Calculated properties

Q: What does HSE06 + SOC give for GaSb/In0.5625Al0.4375As on GaSb(001)?
A: The conduction band discontinuity ΔEc (positive if higher in In0.5625Al0.4375As) is -0.376 eV, the valence band discontinuity ΔEv (positive if higher in GaSb) is 0.674 eV, the computed Eg(GaSb) is 0.589 eV and the computed Eg(In0.5625Al0.4375As) is 0.887 eV.

Q: What does r2SCAN meta-GGA give for an Au/β-Ga2O3(001) Schottky contact?
A: The γ_int is 1.88 J/m².

Task: estimate the r2SCAN+rVV10 with dielectric-dependent hybrid r2SCAN band edges result for ZnSnP2(110) (I-42d) covered by Ga2AsP(100) (P-4m2) [zincblende (110)] (remark: not checked against measurements).
Answer: valence band discontinuity ΔEv (positive if higher in Ga2AsP) 0.12 eV and conduction band discontinuity ΔEc (positive if higher in Ga2AsP) 0.19 eV

Task: estimate the HSE06 + SOC result for the junction between GaAs and Zn0.875Cd0.125Se, coherently strained to (110)-oriented GaAs.
Answer: valence band discontinuity ΔEv (positive if higher in GaAs) 0.873 eV, computed Eg(GaAs) 1.304 eV and computed Eg(Zn0.875Cd0.125Se) 2.143 eV

Q: What does r2SCAN+rVV10 with HSE06 band edges give for Ir(001) in contact with Ta3N5(011) (pseudobrookite type)?
A: The n-type Schottky barrier height is 0.48 eV.

Task: estimate the r2SCAN with HSE06 band edges result for ZrGa2 on Ge(110) (remark: this method failed its lab check).
Answer: n-type Schottky barrier height 0.43 eV and p-type Schottky barrier height 0.22 eV

Q: What does HSE06 hybrid DFT give for O interstitial at the TiN/Si interface with TiN(001) ∥ Si(001) (1.35×10¹⁴ per cm²) (remark: a coarse k-mesh; an idealized interface; the same calculation in r2SCAN failed its lab check)?
A: The electron Schottky barrier height shift, doped minus undoped is -0.01 eV.

Task: estimate the r2SCAN+rVV10 result for ZrMo2(110) (Fd-3m) on top of V3B4(001) (Immm).
Answer: interface separation energy 4.80 J/m², shortest interfacial contact distance 2.31 Å and Φ(ZrMo2) − Φ(V3B4) -0.27 eV